Computed values

Compound; Symmetry; System; Functional; Remark; Result
GeBiSbS4; -; sheet; GGA-PBE; -; "mean distance to the nearest neighbour 2.555 Å; height between the outermost atoms 9.777 Å; lattice constant a 3.938 Å; lattice constant b 7.161 Å; mean distance from the S site to its first shell of neighbours 2.849 Å"
TiGeO4; F-43m, #216; lattice fixed to that of SiGeO4; GGA-PBE; doubtful; mean distance to the nearest neighbour 1.673 Å
WTe2; -; sheet, biaxial in-plane strain ε = -0.75%; GGA-PBE; -; "mean distance to the nearest neighbour 2.739 Å; height between the outermost atoms 3.657 Å; shortest distance from W to its first shell of neighbours 2.739 Å; longest distance from W to its first shell of neighbours 2.739 Å"
Sr2ZrPbO6; P4/mmm, #123; lattice fixed to that of Sr2TiPbO6; GGA-PBEsol; -; "mean distance to the nearest neighbour 2.191 Å; mean distance from the Zr site to its 6 nearest neighbours 2.024 Å"
Mo4SSe7; P3m1; -1.5% biaxial strain in the (0001) plane, other dimensions held; PBE+D3(BJ); -; "mean distance to the nearest neighbour 2.497 Å; shortest distance from Mo to its first shell of neighbours 2.404 Å; longest distance from Mo to its first shell of neighbours 2.523 Å"
ordered Ta0.5Nb0.5C; P3m1, #156; lattice fixed to that of TaNbN2; r²SCAN; -; "mean distance to the nearest neighbour 2.208 Å; mean distance from the C site to its 6 nearest neighbours 2.211 Å"
beta-Ge3N4; -; uniaxial [0001] strain of +2.4%, laterally clamped; GGA-PBE; -; "mean distance to the nearest neighbour 1.862 Å; shortest distance from Ge to its first shell of neighbours 1.857 Å; longest distance from Ge to its first shell of neighbours 1.878 Å"
Ru5Co3Al8; Pmmm, #47; sheared by +2.25% between the [010] and [001] axes; GGA-PBEsol; -; "mean distance to the nearest neighbour 2.501 Å; shortest distance from Ru to its first shell of neighbours 2.525 Å; longest distance from Ru to its first shell of neighbours 2.961 Å"
BaSe; Fm-3m, #225; lattice fixed to that of BaTe; GGA-PBE; -; "mean distance to the nearest neighbour 3.532 Å; mean distance from the Se site to its 6 nearest neighbours 3.532 Å"
HgAl5; P-6m2, #187; lattice fixed to that of HgGa5; r²SCAN; -; "mean distance to the nearest neighbour 2.889 Å; mean distance from the Al site to its 12 nearest neighbours 2.985 Å"
RbHgF3; Pm-3m, #221; +3% biaxial strain parallel to (001), zero out-of-plane strain; GGA-PBE; -; "mean distance to the nearest neighbour 2.542 Å; shortest distance from F to its first shell of neighbours 2.313 Å; longest distance from F to its first shell of neighbours 2.382 Å"
ordered Zr0.5Ti0.5S3; -; sheet, biaxial in-plane strain ε = +4.5%; GGA-PBEsol; -; "mean distance to the nearest neighbour 2.303 Å; height between the outermost atoms 5.584 Å; shortest distance from Zr to its first shell of neighbours 2.580 Å; longest distance from Zr to its first shell of neighbours 2.756 Å"
La4AgHgCu2Sb8; I-42m, #121; uniaxial [001] strain of -3%, laterally clamped; GGA-PBE; -; "mean distance to the nearest neighbour 3.012 Å; shortest distance from Cu to its first shell of neighbours 2.833 Å; longest distance from Cu to its first shell of neighbours 3.469 Å"
Ti2Ta2Si3Ge; Pmm2, #25; +3.6% biaxial strain parallel to (001), zero out-of-plane strain; GGA-PBEsol; -; "mean distance to the nearest neighbour 2.649 Å; shortest distance from Si to its first shell of neighbours 2.617 Å; longest distance from Si to its first shell of neighbours 3.225 Å"
Co2ZrSi2; I4/mmm; +3% uniaxial strain along [001], other dimensions held; GGA-PBEsol; -; "mean distance to the nearest neighbour 2.375 Å; shortest distance from Zr to its first shell of neighbours 2.886 Å; longest distance from Zr to its first shell of neighbours 3.092 Å"
PtNiSi2; Pmn2_1, #31; uniaxial [010] strain of +3%, laterally clamped; GGA-PBEsol; -; "mean distance to the nearest neighbour 2.361 Å; shortest distance from Ni to its first shell of neighbours 2.358 Å; longest distance from Ni to its first shell of neighbours 2.867 Å"